First-principles data

According to DFT (PBEsol), the (010) surface of Sc3Rh [Pnma] (12.6 Å film) has an E$_{vac}$ − E$_{F}$ of 3.00 eV. According to vdW-DF-cx, a thin film exposing the (0001) face of Ga$_{2}$Mn$_{2}$Si (about 10 Å thick (on the ordered crystal's own axes)) has an E$_{vac}$ − E$_{F}$ of 4.59 eV. According to r2SCAN meta-GGA, Ga$_{2}$Mo$_{2}$Ti(100) surface [P4/mbm, No. 127] (6.7 Å film) has an E$_{vac}$ − E$_{F}$ of 4.28 eV. According to DFT (PBEsol), a thin film exposing the (11$\bar{2}$0) face of MoScC$_{2}$ (about 8 Å thick (on the ordered crystal's own axes), with Lu for the outermost Sc) has an E$_{vac}$ − E$_{F}$ of 3.61 eV. According to r2SCAN+D3(BJ)-ATM, RhZrMg(100) surface [P4/nmm, No. 129] (9.7 Å film) has an E$_{vac}$ − E$_{F}$ of 3.79 eV. According to r2SCAN meta-GGA, ZnScMg$_{2}$(110) surface [P4mm, No. 99] (8.9 Å film) has an E$_{vac}$ − E$_{F}$ of 3.66 eV. According to r2SCAN+SOC, the (100) surface of MgLaAgSi2 [I-4m2] (6.4 Å film) has an E$_{vac}$ − E$_{F}$ of 3.89 eV. According to r2SCAN+rVV10, Al$_{2}$Zn$_{3}$Cu$_{4}$(10$\bar{1}$0) surface [P$\bar{3}$m1, No. 164] (14.3 Å film) (remark: doubtful: the cells may differ in a second way, such as a distortion that only some of them made, so their differences needn't come from the stated change) has an E$_{vac}$ − E$_{F}$ of 4.43 eV. According to vdW-DF3-opt2, AlB2-type ScB$_{2}$(10$\bar{1}$1) surface (17.1 Å film) has an E$_{vac}$ − E$_{F}$ of 4.02 eV. In the lab, ScB2 (P6/mmm) shows a work function of 2.9 eV (Richardson constant 4.6 A/cm2K2). At the DFT (PBEsol) level, the (010) surface of CrPdAs [Pnma] (3.8 Å film) shows an E$_{vac}$ − E$_{F}$ of 4.66 eV. According to r2SCAN meta-GGA, Al$_{2}$Ba$_{3}$Ge$_{4}$(010) surface [C2/m, No. 12] (4.3 Å film) (remark: doubtful) has an E$_{vac}$ − E$_{F}$ of 2.62 eV. According to r2SCAN meta-GGA, the (100) surface of CaNiSb2 [P4/nmm] (6.5 Å film) has an E$_{vac}$ − E$_{F}$ of 3.80 eV.